Calculations on Mg<sub>3</sub>RhCu<sub>2</sub>In<sub>3</sub>(10-10) (space group #189) (6.6-Å-thick slab) with BLYP yield a work function of 3.49 eV.
Calculations on the (100) surface of Ga2SbS4 (space group I4/m) (14.4 Å film) with rev-vdW-DF2 yield a work function of 5.70 eV.
With r2SCAN meta-GGA, we obtain for CaRuBN(100) (space group #129) (5.4-Å-thick slab) a work function of 3.86 eV.
With GGA-PBEsol, we obtain for Ir<sub>2</sub>Si(100) (space group #62) (7.9-Å-thick slab) a work function of 5.06 eV.
With vdW-DF, we obtain for the (11-20) surface of RuRh2Co (space group R-3m) (7.9 Å film) a work function of 4.20 eV.
Calculations on the (100) surface of UCuSb2 (space group P4/nmm) (12.9 Å film) with GGA-PBEsol yield a work function of 4.04 eV.
Calculations on Ta<sub>2</sub>NbVN<sub>4</sub>(11-20) (space group #187) (7.2-Å-thick slab) with DFT-LDA (remark: doubtful) yield a work function of 4.05 eV.
Calculations on Li<sub>4</sub>SrBi<sub>2</sub>(10-10) (space group #166) (4.1-Å-thick slab) with TASK yield a work function of 2.30 eV.